At the r2SCAN level, weberite-type TaLa₃O₇ (under uniaxial strain of -3% in the [010] direction) shows a lattice parameter a of 11.32 Å, a b of 7.352 Å, a c-axis lattice parameter of 7.785 Å, a density ρ of 7.278 g/cc, a mean nearest-neighbour distance of 2.149 Å and a minimum first-shell distance around Ta of 1.986 Å.

According to SevenNet-0 (machine-learned potential), Pt₃SrSi₂ in P6/mmm, #191 has a G_Hill of 23.66 GPa, a VRH Young's modulus of 67.16 GPa, a C11 of 154.2 GPa, a C12 of 124.0 GPa, a C13 of 126.3 GPa and a C33 of 195.1 GPa.

At the PET-MAD-S 1.6 (machine-learned potential) level, Mg4ZnSe5 in R3m shows a bulk modulus of 49 GPa.

At the CAM-B3LYP+SOC level, Sn₂Ca₂SrBa in Pmn2₁, #31 shows a G_Hill of 22.72 GPa, a VRH Young's modulus of 55.26 GPa, a maximum zone-centre vibrational frequency of the computational cell of 184.0 cm-1, a mixing enthalpy with respect to Pnma BaCaSn and Pnma SrCaSn of 4.413 meV atom⁻¹, a polycrystalline Poisson's ratio ν (Hill average) of 0.216 and a longitudinal acoustic velocity (polycrystalline average) of 3.910 km/s.

At the HSE06 level, Cu₃Co₂Ti₃ in P-62m, #189 shows a N(E) within ~0.2 eV of E_F of 0.332 states/eV per atom, a G_Hill of 79.77 GPa, a VRH Young's modulus of 204.6 GPa, a C11 of 271.6 GPa, a C12 of 111.0 GPa and a C13 of 87.82 GPa.

At the HSE06 level, Li2Pb2Se3 in C2/m shows a calculated VBM–CBM gap of 1.18 eV.

According to r2SCAN, CoCrN2 in P63mc has a formation energy from the elements of -0.09 eV per atom.

According to HSE06, ZnNiZr₂ in P4/mmm, #123 has a bulk modulus of 125 GPa.